Simulation summary

Compound; System; Method; Remark; Fermi contact hyperfine coupling a_iso of ¹⁷O [MHz]; Electron–nuclear dipolar coupling constant T for ¹⁷O (A∥ = A_iso + 2T) [MHz]; eQV_zz/h at the ¹⁷O nucleus [MHz]; Local spin population from Voronoi analysis [electrons]
baddeleyite-type HfO₂; interstitial O adjacent to a Sn-on-Hf substitution, charge -1, spin 1/2, about C1 symmetry, nucleus: O with 1 O at 2.04 Å and 3 Hf at 2.08 to 2.20 Å, 2.04 Å from the atom with the most spin; PBEsol on HSE06 geometries; this charge is never the stable one; -35.2; -60.3; -3.83; 0.372
α-Al₂O₃; O vacancy adjacent to a Hf-on-Al substitution, charge 0, spin 1/2, about C1 symmetry, nucleus: O with 4 Al at 1.84 to 1.98 Å, 3.15 Å from the atom with the most spin; PBEsol on HSE06 geometries; -; -23.2; -3.32; 1.95; 0.030